Q: What does r²SCAN+rVV10 give for one H2O molecule in amorphous phase of As2Se3 (remark: not checked against measurements; a learned potential made the glass)?
A: The median over 5 cells of the minimum solution energy (relative to the free gas, negative if bound) is -0.60 eV and the energy of solution from the free gas into the most stable site, zero-point energy included (negative if bound, median of 5 simulation cells) is -0.53 eV.

Task: estimate the rev-vdW-DF2 on r²SCAN+rVV10 geometries result for one He atom in amorphous phase of Y2O3 (remark: not checked against measurements; a learned potential made the glass; in some cells counted from a lower form of the glass).
Answer: median over 5 cells of the minimum solution energy (relative to the free gas, negative if bound) 0.28 eV

Task: estimate the r²SCAN+rVV10 result for one He atom in amorphous phase of Ta3N5 (remark: not checked against measurements; a learned potential made the glass; in some cells counted from a lower form of the glass).
Answer: median over 5 cells of the minimum solution energy (relative to the free gas, negative if bound) 0.23 eV and energy of solution from the free gas into the most stable site, zero-point energy included (negative if bound, median of 5 simulation cells) 0.28 eV

Task: estimate the rev-vdW-DF2 on r²SCAN+rVV10 geometries result for one N2 molecule in amorphous phase of MgAl2O4 (remark: not checked against measurements; a learned potential made the glass; in some cells the gas is partly an ion, which semilocal DFT favours).
Answer: median over 5 cells of the minimum solution energy (relative to the free gas, negative if bound) 1.02 eV

Task: estimate the r²SCAN on r²SCAN+rVV10 geometries result for one Ar atom in amorphous phase of Zr2Al2O7 (remark: not checked against measurements; a learned potential made the glass).
Answer: median over 5 cells of the minimum solution energy (relative to the free gas, negative if bound) 1.62 eV